Computed values

1. Ta<sub>2</sub>AlC MAX phase (P6<sub>3</sub>/mmc, hexagonal), manganese at the aluminum position (MnAl), 25% Mn doping: PBEsol+DMFT max. long-lived d moment (PM state) 0.684 μ_B, largest instantaneous d-electron local moment 2.109 μ_B
2. Pt2 Ru1 Sc3 (P-3m1, trigonal), (10-10) surface, d<sub>slab</sub> = 3.9 Å: PBEsol work function Φ 3.66 eV